Formula	Space group	Functional	Result
glaserite-type Cs3NaMo2O8	-	DFT-r2SCAN	ab-plane effective electron mass 11 m_e; electron effective mass me* along the c direction 4.1 m_e
rhombohedral RbLi6BiO6	R-3m	DFT-r2SCAN	ab-plane effective electron mass 0.50 m_e; electron effective mass me* along the c direction 0.65 m_e
shirokshinite (KNaMg2Si4O10F2)	-	DFT-r2SCAN	effective mass of electrons along the crystallographic a axis 0.48 m_e; electron effective mass along the b axis 0.49 m_e; effective mass of electrons along the ab-plane normal 0.56 m_e
triclinic C17H10N2O4	P-1	r²SCAN+rVV10	effective mass of electrons along the crystallographic a axis 5.5 m_e
orthorhombic RbCeZnTe3	Cmcm	r²SCAN+rVV10	effective mass of electrons along the crystallographic a axis 8.8 m_e; electron effective mass me* along the c direction 20 m_e
rhombohedral RbCeON	R3m	DFT-r2SCAN	ab-plane effective electron mass 9.4 m_e
TlAlCl4	Pnma	r²SCAN+rVV10	effective mass of electrons along the crystallographic a axis 0.66 m_e; electron effective mass me* along the c direction 1.3 m_e; electron effective mass along the b axis 1.6 m_e
tetragonal Cs3MnCl5	I4/mcm	r²SCAN+U+rVV10	ab-plane effective electron mass 32 m_e; electron effective mass me* along the c direction 20 m_e
orthorhombic Zn3Ti2O7	Cmc21	DFT-r2SCAN	electron effective mass me* along the c direction 1.4 m_e; electron effective mass along the b axis 1.8 m_e; effective mass of electrons along the crystallographic a axis 37 m_e
Cs2Sb3O(PO4)3	P-1	DFT-r2SCAN	effective mass of electrons at an angle of 12° to the crystallographic a axis 2.1 m_e; effective electron mass at 10° to the b* axis 4.2 m_e; electron mass 12° off the ab-plane normal 5.0 m_e
C15H13ClO4	P-1	r²SCAN+rVV10	me* at 5° from b 2.7 m_e; effective mass of electrons at an angle of 11° to the crystallographic a axis 6.4 m_e; electron mass 3° off the ab-plane normal 36 m_e
tetragonal Li2MnSiS4	I-4	DFT-r2SCAN	ab-plane effective electron mass 3.3 m_e; electron effective mass me* along the c direction 8.9 m_e
tetragonal CsPaV2O7	P4/mmm	DFT-r2SCAN	ab-plane effective electron mass 4.6 m_e
monoclinic Li2CeTmSe4	P2/m	DFT-r2SCAN	effective mass of electrons along the ab-plane normal 0.55 m_e; electron effective mass along the b axis 0.63 m_e; effective mass of electrons along the crystallographic a axis 0.74 m_e
rhombohedral Rb4PdO2	R-3m	r²SCAN+rVV10	ab-plane effective electron mass 1.1 m_e; electron effective mass me* along the c direction 0.77 m_e
rhombohedral CaBiSc2O6	R3	DFT-r2SCAN	ab-plane effective electron mass 4.7 m_e
orthorhombic BeGeCl4	Cmcm	r²SCAN+rVV10	effective mass of electrons along the crystallographic a axis 0.29 m_e; electron effective mass me* along the c direction 1.7 m_e; electron effective mass along the b axis 8.2 m_e
orthorhombic La2AgInTe5	Cmc21	r²SCAN+rVV10	effective mass of electrons along the crystallographic a axis 0.23 m_e; electron effective mass me* along the c direction 0.90 m_e; electron effective mass along the b axis 2.3 m_e
triclinic CsHg2MnBr8	P-1	r²SCAN+U+rVV10	effective mass mn* for electrons 23° away from [1−10] 1.4 m_e; me* at 26° from b 2.6 m_e; effective mass mn* for electrons 19° away from [101] 3.8 m_e
monoclinic Mn3F8	Cc	r²SCAN+U+rVV10	electron effective mass along the b axis 5.0 m_e; effective mass of electrons along the crystallographic a axis 11 m_e
KTiSn2Cl8	P2/m	r²SCAN+U+rVV10	effective mass mn* for electrons 5° away from [10−1] 1.5 m_e; effective mass mn* for electrons 3° away from [101] 3.3 m_e; electron effective mass along the b axis 3.5 m_e
tetragonal Cs2AuHgCl	P4/nmm	r²SCAN+rVV10	ab-plane effective electron mass 0.23 m_e; electron effective mass me* along the c direction 4.0 m_e
FrKAt2	R-3m	r²SCAN+rVV10	ab-plane effective electron mass 0.28 m_e; electron effective mass me* along the c direction 0.27 m_e
SrTi(PO4)2	C2/c	DFT-r2SCAN	electron effective mass along the b axis 1.5 m_e; effective mass of electrons at an angle of 11° to the normal of the (100) plane 38 m_e